r2SCAN+rVV10 run on borophosphosilicate glass with three B and two P to 14 Si (modelled as Si28B6P4O75), one CH4 molecule, at one cell's bottleneck, in a ring of 4 Si, 1 B, 2 P and 7 O atoms, centred 1.94 Å from the nearest atom of the undisturbed glass, closest contact H to O 2.14 Å, at the transition state (remark: the glass is a bond-switching model) finished: Bader charge of the molecule = 0.00 e, longest bond length in the molecule = 1.087 Å, largest displacement of an atom of the glass = 0.67 Å, strain energy of the glass = 0.89 eV
HSE06 on r2SCAN geometries run on amorphous InGaZnO₄ cooled from the melt at 3 K/ps, O atom (bonded to 3 Ga; 3.06 Å from the defect) at an O vacancy (charge 0; the missing O was bonded to 2 In and 1 Zn; nearest metals Zn at 1.6 Å, In at 1.9 Å, In at 1.9 Å, Ga at 3.3 Å and Zn at 3.6 Å) (remark: such values missed their lab check; a learned potential made the glass) finished: quadrupole coupling C_Q of ¹⁷O = 5.12 MHz
LAK on r2SCAN geometries run on 4H-SiC:As (P63mc, [As] = 1.3×10²¹ cm⁻³, 2.78% of C sites), neutral dopant in a periodic supercell, hexagonal site with 4 Si neighbors, undoped r2SCAN lattice parameters, 3m site symmetry, without SOC (remark: the same calculation in HSE06 missed its lab check; another form is close in energy, and other methods may prefer it) finished: calculated change in the band gap (undoped host with as many electrons in jellium) = -0.034 eV, optical effective mass (undoped host with as many electrons in jellium) = 0.454 m_e, unscreened plasma energy (undoped host with as many electrons in jellium) = 2.02 eV
r2SCAN+rVV10 on rescaled r2SCAN geometries run on titanium carbide (TiC) (Fm3̄m), boron hopping between interstitial positions (remark: not checked against measurements) finished: migration barrier for diffusion in three dimensions (without zero-point energy) = 1.33 eV, migration barrier for diffusion in three dimensions (with zero-point energy from r2SCAN) = 1.33 eV
ωB97M-V/SMD//B3LYP-D4 run on the aqueous cleavage of the Zr-O bond of Zr(OH)2F-OZr(OH)3 (a cluster model of ZrO2) by water, 3 further explicit waters, in pure water, hydrolysis (remark: this method missed its lab check; the metal has fewer neighbors than in many solids, so may react far more easily than its film; the metal may hold too few waters; ωB97M-V's barriers on metals are below measured ones; forms with a further bridge, which can be much lower, were left out) finished: gas-phase electronic part of the Gibbs energy barrier at 25 °C = 49.9 kJ/mol, continuum solvation part of the Gibbs energy barrier at 25 °C = 4.0 kJ/mol, zero-point part of the Gibbs energy barrier at 25 °C = -1.0 kJ/mol, thermal enthalpy part of the Gibbs energy barrier at 25 °C = -4.4 kJ/mol, entropic (-TΔS) part of the Gibbs energy barrier at 25 °C = 8.5 kJ/mol
DFT-r2SCAN run on Ru (Fm-3m), Y on Ru's site at the coherent twin boundary on (111) (remark: not checked against measurements; the reference site may not be converged) finished: segregation energy (on the site nearest the fault plane, negative if bound) = 0.554 eV, segregation energy (on the lowest site near the fault, negative if bound) = -0.135 eV
harmonic transition-state theory on r2SCAN+rVV10//rev-vdW-DF2 run on step Mo(CH₂CHCH₂)* + H* ⟶ CH₃CHCH₂* + Mo* on the Mo(321) slab (remark: the same calculation in rev-vdW-DF2 missed its lab check on barriers; the saddle is only one stage's, and another may be higher; DFT didn't follow the whole path) finished: log10 of the forward rate constant in s⁻¹ (200 °C, per site at unit coverages) = -1.0, log10 of the forward rate constant in s⁻¹ (300 °C, per site at unit coverages) = 1.5, log10 of the forward rate constant in s⁻¹ (400 °C, per site at unit coverages) = 3.3, log10 of the backward rate constant in s⁻¹ (300 °C, per site at unit coverages) = 9.9
r2SCAN+rVV10 run on amorphous SiO₂ (4.1 OH/nm²), etch step (*O)3SiF + HCl(g) → (*O)2SiClF + *OH (HCl breaking the Si-O back bond), site with one Si atom initially bonded to one F (1.59 Å) and three O (1.60, 1.63, 1.63 Å), 1.45 nm² surface cell (remark: not checked against measurements; one patch of a glass that a learned potential made; one site of one small amorphous model; the reference surface relaxed to a lower form; the surface is metastable, as it has a lower form) finished: adsorption energy before reaction (negative if bound) = -0.44 eV, reaction energy (from the separated reactants to the product) = -0.56 eV, reaction energy (from the separated reactants to the product, at the best site found) = -1.10 eV